1. BiOF [Pnma, No. 62]: r2SCAN+rVV10 mean phonon frequency ⟨ω⟩ for Bi atoms 108 1/cm, mean phonon frequency ⟨ω⟩ for O atoms 391 1/cm, mean phonon frequency ⟨ω⟩ for F atoms 195 1/cm